Simulation summary

compound & symmetry & method & magnetic moment per atom [μB/atom] \\
\hline
TiPN3 & Cmcm & DFT (r2SCAN) & 0.0 \\